{"formula": "gas-phase dissociative ionization e⁻ + GaMe2(hfac) → GaMe(hfac) + CH3⁺ + 2 e⁻", "case": "hfac: hexafluoroacetylacetonato", "xc": "PBE0-D3(BJ)//ωB97X-D3(BJ)", "remark": "not checked against measurements", "thermodynamic threshold (T = 0 K) [eV]": 12.85}
{"formula": "ionizing collision of an electron with a free ZrCl2(NH2) molecule producing ZrCl(NH2) + Cl⁺ + 2e", "xc": "r2SCAN-D4//ωB97X-D3(BJ)", "remark": "not checked against measurements; a ground state's spin is unsure", "thermodynamic threshold (T = 0 K) [eV]": 18.46}
{"formula": "gas-phase dissociative electron attachment e⁻ + SnMe3(GeH3) → SnMe2(GeH3)⁻ + CH3", "xc": "B2GP-PLYP-D3(BJ)//ωB97X-D3(BJ)", "remark": "not checked against measurements", "thermodynamic threshold (T = 0 K) [eV]": 0.85}
{"formula": "gas-phase DEA channel Al(OAc)3 + e⁻ → Al(OAc)2 + OAc⁻", "xc": "PBE0-D3(BJ)//ωB97X-D3(BJ)", "remark": "not checked against measurements", "thermodynamic threshold (T = 0 K) [eV]": 2.68}
{"formula": "the gas-phase dissociative ionization e⁻ + SF5Br → SF5 + Br⁺ + 2 e⁻", "xc": "PBE0-D3(BJ)//ωB97X-D3(BJ)", "remark": "not checked against measurements", "thermodynamic threshold (T = 0 K) [eV]": 13.55}
{"formula": "ionizing collision of an electron with a free SnCl2I2 molecule producing SnClI2 + Cl⁺ + 2e", "xc": "ωB97M-V//ωB97X-D3(BJ)", "remark": "not checked against measurements", "thermodynamic threshold (T = 0 K) [eV]": 16.44}
{"formula": "the gas-phase ion-pair formation e⁻ + Ir(CO)(NO) → Ir(CO)⁺ + NO⁻ + e⁻", "xc": "B2GP-PLYP-D3(BJ)//ωB97X-D3(BJ)", "remark": "not checked against measurements", "thermodynamic threshold (T = 0 K) [eV]": 11.71}
{"formula": "gas-phase ion-pair formation e⁻ + V(NEtMe)2 → V(NEtMe)⁻ + NEtMe⁺ (rearranged) + e⁻", "xc": "r2SCAN-D4//ωB97X-D3(BJ)", "remark": "not checked against measurements", "thermodynamic threshold (T = 0 K) [eV]": 8.02}
{"formula": "ionizing collision of an electron with a free HfHF2 molecule producing HfF2 + H⁺ + 2e", "xc": "B2GP-PLYP-D3(BJ)//ωB97X-D3(BJ)", "remark": "not checked against measurements; the spin-orbit correction may lower a closed shell slightly too much", "thermodynamic threshold (T = 0 K) [eV]": 16.47}
{"formula": "the gas-phase ion-pair formation e⁻ + Nb(OH)2 → Nb(OH)⁺ + OH⁻ + e⁻", "xc": "PBE0-D3(BJ)//ωB97X-D3(BJ)", "remark": "not checked against measurements", "thermodynamic threshold (T = 0 K) [eV]": 10.39}
{"formula": "the gas-phase ion-pair formation e⁻ + Ni(MeCp)H → Ni(MeCp)⁺ + H⁻ + e⁻", "xc": "PBE0-D3(BJ)//ωB97X-D3(BJ)", "remark": "not checked against measurements; a ground state's spin is unsure", "thermodynamic threshold (T = 0 K) [eV]": 8.83}
{"formula": "dissociative electron attachment to gas-phase AlH3(PH3) producing AlH3⁻ and PH3", "xc": "PBE0-D3(BJ)//ωB97X-D3(BJ)", "remark": "not checked against measurements", "thermodynamic threshold (T = 0 K) [eV]": 0.17}
{"formula": "gas-phase ion-pair formation e⁻ + PH2(NMe2) → PH2⁻ + NMe2⁺ + e⁻", "xc": "ωB97M-V//ωB97X-D3(BJ)", "remark": "not checked against measurements; a ground state's spin is unsure; the ion is taken intact, though it has a lower isomer", "thermodynamic threshold (T = 0 K) [eV]": 10.42}
{"formula": "the gas-phase dissociative ionization e⁻ + TeCl(NH2) → Te(NH2)⁺ + Cl + 2 e⁻", "xc": "PBE0-D3(BJ)//ωB97X-D3(BJ)", "remark": "not checked against measurements; a ground state's spin is unsure", "thermodynamic threshold (T = 0 K) [eV]": 10.90}
{"formula": "gas-phase dissociative ionization e⁻ + OtBu → Me2CO + CH3⁺ + 2 e⁻", "case": "parent molecule: tert-butoxyl radical", "xc": "PBE0-D3(BJ)//ωB97X-D3(BJ)", "remark": "not checked against measurements", "thermodynamic threshold (T = 0 K) [eV]": 10.18}
{"formula": "the gas-phase ion-pair formation e⁻ + AsH(CF3) → As(CF3)⁺ (rearranged) + H⁻ + e⁻", "xc": "r2SCAN-D4//ωB97X-D3(BJ)", "remark": "not checked against measurements", "thermodynamic threshold (T = 0 K) [eV]": 10.77}
{"formula": "gas-phase dissociative ionization e⁻ + Nb(NtBu)(NEt2)3 → Nb(NEt2)3⁺ (rearranged) + NtBu + 2 e⁻", "xc": "r2SCAN-D4//ωB97X-D3(BJ)", "remark": "not checked against measurements", "thermodynamic threshold (T = 0 K) [eV]": 10.26}
{"formula": "ionizing collision of an electron with a free RuH2(CO)4 molecule producing RuH(CO)4 + H⁺ + 2e", "xc": "PBE0-D3(BJ)//ωB97X-D3(BJ)", "remark": "not checked against measurements", "thermodynamic threshold (T = 0 K) [eV]": 16.57}
{"formula": "H-atom loss on electron ionization of gaseous RuH(CO)4 (products: Ru(CO)4⁺ + H + 2 e⁻)", "xc": "PBE0-D3(BJ)//ωB97X-D3(BJ)", "remark": "not checked against measurements", "thermodynamic threshold (T = 0 K) [eV]": 9.76}
{"formula": "gas-phase dissociative ionization e⁻ + SiH3(iPr-amd) → SiH3⁺ + iPr-amd + 2 e⁻", "case": "iPr-amd: N,N'-diisopropylacetamidinato", "xc": "PBE0-D3(BJ)//ωB97X-D3(BJ)", "remark": "not checked against measurements", "thermodynamic threshold (T = 0 K) [eV]": 11.94}
{"formula": "gas-phase dissociative electron attachment e⁻ + RhMeCl → RhMe⁻ + Cl", "xc": "PBE0-D3(BJ)//ωB97X-D3(BJ)", "remark": "not checked against measurements", "thermodynamic threshold (T = 0 K) [eV]": 2.51}
{"formula": "ionizing collision of an electron with a free HCOF molecule producing FCO + H⁺ + 2e", "xc": "ωB97M-V//ωB97X-D3(BJ)", "remark": "not checked against measurements", "thermodynamic threshold (T = 0 K) [eV]": 17.76}
{"formula": "ionizing collision of an electron with a free HfOBr2 molecule producing HfBr2 + O⁺ + 2e", "xc": "B2GP-PLYP-D3(BJ)//ωB97X-D3(BJ)", "remark": "not checked against measurements", "thermodynamic threshold (T = 0 K) [eV]": 21.07}
{"formula": "gas-phase ion-pair formation e⁻ + InMe2(NH2) → InMe2⁺ + NH2⁻ + e⁻", "xc": "PBE0-D3(BJ)//ωB97X-D3(BJ)", "remark": "not checked against measurements", "thermodynamic threshold (T = 0 K) [eV]": 8.41}